Compound  Space group  System  Functional  Remark  Surface energy per unit area [J/m^2]
AsMo2SnV3W11  #107  (001) face  DFT (r2SCAN)  -  0.55
h-zirconium ruthenium phosphide  -  (20-21) face  DFT (r2SCAN)  -  1.86
Pd5Pb3  Pmmn  (021) surface  DFT (r2SCAN)  -  0.89
NiSbZr  #62  (210) face, no spin  DFT (r2SCAN)  -  1.34
Sn4Y  #87  (101) face  DFT (r2SCAN)  -  0.55
α-CuV2O6  P-1  (101) surface  r²SCAN+U+rVV10  -  0.68
Cu3SbS3  Pnma  (100) surface  r²SCAN+rVV10  -  0.49
calcium nitride bromide (Ca2NBr)  #166  (0001) face  DFT (r2SCAN)  -  0.54
Ni6Co2O9  P-31m  (2-1-12) surface  DFT (r2SCAN)  -  1.16
O2Rb2Zn  #72  (121) face  r²SCAN+rVV10  -  0.52
LiN2NaSn2  #26  (010) face  r²SCAN+rVV10  -  0.90
Ba2Gd2O5  #99  (102) face  r²SCAN+rVV10  -  0.78
Fe2Mn6V7  #139  (110) face  DFT (r2SCAN)  -  2.31
Hf3NRe3  #227  (100) face  DFT (r2SCAN)  -  3.08
Ta8MoN15  C2/m  (001) surface  DFT (r2SCAN)  -  1.66
Ag2Hg2InO12V3  #9  (110) face  DFT (r2SCAN)  may be polar  0.59
Mg3O12S2Se  #62  (130) face  DFT (r2SCAN)  -  0.64
BiSb2Te4  R-3m  (0001) surface  r²SCAN+rVV10  -  0.19
Ge2Sr3Te6  #167  (01-12) face  DFT (r2SCAN)  -  0.21
GaO6Pt2  #136  (111) face  DFT (r2SCAN)  -  1.81
Al5N3O3  #25  (111) face  DFT (r2SCAN)  may be polar  2.45
As7Ga8P  #216  (100) face  DFT (r2SCAN)  -  1.00
CoZr2N2Se2  R-3m  (10-14) surface  DFT (r2SCAN)  -  0.83
Ni18Ge7Si2  R3m  (10-11) surface, another cut, no spin  DFT (r2SCAN)  -  1.62